Computed values

gaseous Pt(CO)3(CNMe), name: tricarbonyl(methyl isocyanide)platinum by binary-encounter-Bethe (BEB) theory on Hartree-Fock orbitals with an ωB97M-V threshold (remark: not checked against measurements) => σ_max (total electron-impact ionization) 19.4 Å², electron energy E_max at peak ionization cross section 87 eV
gaseous Pt(MeCp)HMe2, name: hydridodimethyl(methylcyclopentadienyl)platinum by binary-encounter-Bethe (BEB) theory on G0W0 levels//ωB97X-D3(BJ) (remark: not checked against measurements) => σ_max (total electron-impact ionization) 29.7 Å², electron energy E_max at peak ionization cross section 71 eV